Computed values

compound  symmetry  system  theory  remark  result
θ-Al<sub>2</sub>O<sub>3</sub>  -  complex formed by Ga at the Al position and Hf at the Al position, charge 0, spin 1/2, on the Al site with 4 O at a mean 1.77 Å and the Al site with 6 O at a mean 1.93 Å, about C1 symmetry, nucleus: O with 2 Al at 1.77 to 1.83 Å and 1 Hf at 2.03 Å, 2.03 Å from the atom with the most spin  HSE06  this charge is never the stable one  ¹⁷O isotropic hyperfine coupling constant -27.2 MHz; ¹⁷O dipolar hyperfine coupling T (A∥ = a<sub>iso</sub> + 2T) -7.12 MHz; ¹⁷O quadrupolar coupling constant C<sub>Q</sub> -1.50 MHz; EFG asymmetry (V<sub>xx</sub> − V<sub>yy</sub>)/V<sub>zz</sub> 0.38; net spin within the atom's Voronoi cell 0.068 electrons; s-projected spin magnetization within the atom's PAW sphere 0.003 electrons
transition-state structure for H diffusing into the Ru(10-11) slab  -  1.5 H atoms/nm², between its most stable site up to 2.15 Å deep and that 2.15 to 4.3 Å deep  rev-vdW-DF2  -  lower transverse-mode frequency of hydrogen in the rigid-lattice approximation 1692 cm-1; higher of the two H vibrational frequencies perpendicular to the path (host atoms fixed) 1795 cm-1
amorphous In-Ga-Zn-O (In:Ga:Zn = 1:1:2)  -  O atom (neighbours Ga at 1.84 Å (which has 3 O), In at 2.09 Å (5 O), Zn at 2.16 Å (4 O), In at 2.39 Å (7 O); 2.54 Å from the defect) at an O vacancy holding one H (charge -1; as H on metal; the missing O was bonded to 1 In, 1 Ga and 1 Zn; nearest metals Ga at 1.7 Å, In at 2.2 Å, Zn at 2.4 Å, Zn at 3.1 Å and Zn at 3.2 Å)  HSE06 ΔSCF on r²SCAN geometries  not checked against measurements; a learned potential made the glass; it may ionize in a larger cell; metals trap two of the electrons, and in HSE06 such forms are almost never as stable as charge +1; without the cell's charged background, about 0.2 eV higher per unit of positive charge  O 1s XPS binding energy shift vs. the mean over O atoms in the defect-free film -0.52 eV
ZrSi<sub>2</sub>  Cmcm  vacancy-mediated migration of Mn, on Zr's site, paired with a vacancy of Zr, axes c < a < b  PBEsol on r²SCAN geometries  not checked against measurements  impurity–vacancy binding energy (positive if attractive) 0.16 eV
amorphous phase of InGaZnO<sub>4</sub> (3 K/ps quench)  -  Zn atom (bonded to 5 O; 2.57 Å from the defect) at interstitial H (charge -1; as a hydroxyl; nearest metals Ga at 2.3 Å, Zn at 2.4 Å, Zn at 2.5 Å, Zn at 2.6 Å and In at 2.6 Å)  HSE06 on r²SCAN geometries  such values missed their lab check; a learned potential made the glass; it may ionize in a larger cell; metals trap two of the electrons, and in HSE06 such forms are almost never as stable as charge +1  electric quadrupole interaction constant C_Q(⁶⁷Zn) -9.8 MHz
outward diffusion of H at the Si-terminated MnP-type RhSi(011) surface  -  axes b < a < c, the most weakly bound atom of an adsorbed layer of 10.1 H atoms/nm² (8 per cell), with the others left on the surface, from its most stable site 2.15 to 4.3 Å deep to that up to 2.15 Å deep  r²SCAN+rVV10 on rescaled rev-vdW-DF2 geometries  not checked against measurements  zero-point-exclusive overall barrier height 0.37 eV
initially clean TiN(100) with 1.4/nm² of its N exchanged for O  -  recoil ejection of Ti from the surface, kick along the outward normal to the Ti atom, which has 4 Ti-N and 1 Ti-O bonds to the surface and lies 0.20 Å below the highest atom, 0.71 nm² cell at 0 K  r2SCAN  -  mean length of its Ti–N bonds with the surface prior to the kick 2.06 Å; pre-recoil Ti–O bond distance between the kicked species and the surface 2.22 Å; initial Bader charge of the Ti recoil atom 1.76 e; mean Bader charge on the bonded N neighbors before the kick -1.75 e; mean Bader charge on the bonded O neighbors before the kick -1.42 e
surface reaction (CH<sub>3</sub>)<sub>3</sub>CNH<sub>2</sub>* → CH<sub>3</sub>C(CH<sub>2</sub>)(CH<sub>3</sub>)NH<sub>2</sub>* + H* on the (111) face of iridium at an initial methylcyclopentadienyl (MeCp) coverage of 1.9 nm⁻²  -  1.61 nm² cell  optB88-vdW//rev-vdW-DF2  the same calculation in rev-vdW-DF2 missed its lab check on clean surfaces' barriers; any barrier to entering the layer is left out  apparent activation energy relative to the gas-phase reactant -0.41 eV